Computed values

| Formula | Symmetry | System | Method | Remark | Result | experiment |
|---|---|---|---|---|---|---|
| KSc(SO4)2 | C2 | - | PBE0 | - | calculated direct band gap 7.63 eV; crystal density 2.30 g/cc; ΔE vs. competing phases 82 meV/atom | KSc(SO4)2 (monoclinic, KFe(SO4)2 type, C2/m): density 2.58 g/cm³ (X-ray density) |
| Na5GdO4 | Pmmn | - | r2SCAN | the magnetic order is undecided | highest magnetic moment on any atom 6.79 Bohr magnetons; magnetization 0.50 T; energy of the lowest non-ferromagnetic order relative to the ferromagnetic state 0.0 meV per magnetic atom | - |
| BaCu2S2 | P-3m1 | - | r2SCAN | - | crystal density 5.44 g/cc; E_coh 4.18 eV/atom | - |
| CeRh2In | Fm-3m | - | PBE | - | formation enthalpy -0.61 eV/atom | - |
| ScMoGe | I4/mmm | - | r2SCAN | - | shear modulus 42 GPa; elastic modulus 114 GPa | - |
| LiHgMoO4 | P-1 | - | r2SCAN | - | atomic volume 15.3 Å^3/atom | - |
| Cr2WN4 | Fd-3m | - | PBE | - | formation enthalpy -0.38 eV/atom | - |
| CsLiCd3O4 | Pm | - | r2SCAN | - | atomic volume 16.1 Å^3/atom | - |
| Cd2Mn3O8 | C2/m | - | r2SCAN | - | highest magnetic moment on any atom 2.54 Bohr magnetons; magnetization 0.00 T; energy of the lowest non-ferromagnetic order relative to the ferromagnetic state -2 meV per magnetic atom | - |
| ThAuIn | P-62m | - | HSE06 | - | calculated VBM–CBM gap 0.00 eV | - |
| SrPtP | P-6m2 | - | r2SCAN+rVV10 | - | atomic volume 21.7 Å^3/atom | - |
| TlBiCdTe3 | Cmcm | - | HSE06 | - | calculated direct band gap 1.37 eV | - |
| Pb2BeO3 | R32 | - | r2SCAN+rVV10 | - | calculated minimum vertical gap of the isolated monolayer minus its band gap 0.21 eV; single-layer E_vac − E_VBM (E_vac − E_F for a metal) 5.42 eV; vacuum level difference across the freestanding monolayer 0.00 eV; calculated band gap shift of the free-standing single layer relative to the bulk 1.04 eV; net sheet magnetisation of a free-standing layer 0 μB per nm² | - |
| NbCoGe | P6_3mc | spin polarization neglected | r2SCAN | - | formation enthalpy -0.39 eV/atom | - |
| PbCo(TeO3)2 | P21 | - | r2SCAN+U | - | atomic volume 15.8 Å^3/atom | - |
| Mn3FeGaCrO8 | R3m | - | r2SCAN+U | - | formation enthalpy -1.94 eV/atom | - |